First-principles data

reaction Rh(CH2CHCH2)3* + O* → Rh(CH2CHCH2)2* + CH2CHCH2O* on Rh(111) precovered with 5.7 CO per nm², A = 1.57 nm² / harmonic transition-state theory on optB88-vdW//rev-vdW-DF2 (remark: the same calculation in rev-vdW-DF2 missed its lab check on clean surfaces' barriers; an adsorbed state may be short-lived; the barrier may be too low, as DFT didn't follow the whole path; DFT didn't follow the whole path) / log10(k_f/s⁻¹) at 200 °C, per site at unit coverages -2.5 / log10(k_f/s⁻¹) at 300 °C, per site at unit coverages 0.3 / log10(k_f/s⁻¹) at 400 °C, per site at unit coverages 2.2
*CH3C(O)CHC(CH2)O + *O → *CH2C(O)CHC(CH2)O + *OH on Ir(100) / harmonic transition-state theory on optB88-vdW//rev-vdW-DF2 (remark: the same calculation in rev-vdW-DF2 missed its lab check on barriers) / log10(k_f/s⁻¹) at 200 °C, per site at unit coverages 5.1 / log10(k_f/s⁻¹) at 300 °C, per site at unit coverages 6.5 / log10(k_f/s⁻¹) at 400 °C, per site at unit coverages 7.6 / log10 of the backward rate constant in site⁻¹ s⁻¹ at 300 °C and unit coverages 2.6